Computed values

According to rev-vdW-DF2, Al(N(CH3)2)2(Me-amd) adsorbed on Al/Cu-terminated η2-CuAl(001) (axes b < c < a) (Me-amd: N,N'-dimethylacetamidinate) has a zero-point energy change on adsorption of 0.12 eV, a net Bader charge on the adsorbate of -0.52 e, a work function change on adsorption (one adsorbate per 1.48 nm²) of -1.48 eV and a highest harmonic wavenumber of the adsorbate of 3064 cm-1.